Calculated properties

crystal & space group & system & theory & result \\
\hline
AlCuTe$_2$ & I$\bar{4}$2d, No. 122 & Ru replacing Cu, substitution level 1/8 & PBEsol+DMFT & largest long-lived d-shell local moment in the paramagnetic state 2.352 μ_B; instantaneous d-shell moment (maximum over sites) 2.513 μ_B \\
MnCo2Ni12 & C2/m & - & PBEsol+DMFT & largest long-lived d-shell local moment in the paramagnetic state 3.118 μ_B; instantaneous d-shell moment (maximum over sites) 3.396 μ_B \\
In$_6$Rh & P4/mmm, No. 123 & Zn replacing In (site 1 of 3), 4.17% Zn-doped & PBEsol+DMFT & largest long-lived d-shell local moment in the paramagnetic state 0.026 μ_B; instantaneous d-shell moment (maximum over sites) 1.115 μ_B \\
Ca2CoNi3As4 & C222 & - & PBEsol+DMFT & largest long-lived d-shell local moment in the paramagnetic state 0.633 μ_B; instantaneous d-shell moment (maximum over sites) 1.513 μ_B \\
ZrNbSe4 & P2/m & - & PBEsol+DMFT & largest long-lived d-shell local moment in the paramagnetic state 0.214 μ_B; instantaneous d-shell moment (maximum over sites) 1.706 μ_B; mass enhancement m*/m 1.113 \\
Zr2PdH2 & I4/mmm & (100) surface, 4.7 Å film & PBEsol+DMFT & largest long-lived d-shell local moment in the paramagnetic state 0.009 μ_B; instantaneous d-shell moment (maximum over sites) 0.808 μ_B; mass enhancement m*/m 1.006 \\
NiS$_8$Zr$_4$ & C2/m, No. 12 & neutral C interstitial, supercell size: 26 atoms & PBEsol+DMFT & largest long-lived d-shell local moment in the paramagnetic state 0.711 μ_B; instantaneous d-shell moment (maximum over sites) 1.075 μ_B \\
MnFe & P-6m2 & (11-20) surface, 6.1 Å film & PBEsol+DMFT & largest long-lived d-shell local moment in the paramagnetic state 3.191 μ_B; instantaneous d-shell moment (maximum over sites) 3.451 μ_B \\
RbVOBr4 & C2 & neutral O interstitial, 28-atom cell & PBEsol+DMFT & largest long-lived d-shell local moment in the paramagnetic state 0.000 μ_B; instantaneous d-shell moment (maximum over sites) 1.595 μ_B \\
Ba$_6$Ni$_5$O$_{15}$ & R32, No. 155 & Ge replacing Ni (site 3 of 3), substitution level 1/5 & PBEsol+DMFT & largest long-lived d-shell local moment in the paramagnetic state 1.923 μ_B; instantaneous d-shell moment (maximum over sites) 1.949 μ_B \\
Ti2NiAs & P21/m & - & PBEsol+DMFT & largest long-lived d-shell local moment in the paramagnetic state 0.194 μ_B; instantaneous d-shell moment (maximum over sites) 1.651 μ_B; mass enhancement m*/m 1.239 \\
rock-salt TiN & Fm-3m & Na substituting for Ti, 1 in 27 & PBEsol+DMFT & largest long-lived d-shell local moment in the paramagnetic state 0.107 μ_B; instantaneous d-shell moment (maximum over sites) 1.428 μ_B \\
skutterudite BaFe$_4$Sb$_{12}$ & - & Cr replacing Fe, substitution level 1/8 & PBEsol+DMFT & largest long-lived d-shell local moment in the paramagnetic state 3.168 μ_B; instantaneous d-shell moment (maximum over sites) 3.417 μ_B \\
IrCoCuAl & F-43m & (110) surface, 4.1 Å film & PBEsol+DMFT & largest long-lived d-shell local moment in the paramagnetic state 1.687 μ_B; instantaneous d-shell moment (maximum over sites) 1.869 μ_B \\
Cu3Au-type Ir$_3$V & - & - & PBEsol+DMFT & largest long-lived d-shell local moment in the paramagnetic state 0.160 μ_B; instantaneous d-shell moment (maximum over sites) 1.817 μ_B \\
O$_2$V & I4/m, No. 87 & - & PBEsol+DMFT & largest long-lived d-shell local moment in the paramagnetic state 0.732 μ_B; instantaneous d-shell moment (maximum over sites) 1.590 μ_B; mass enhancement m*/m 2.124 \\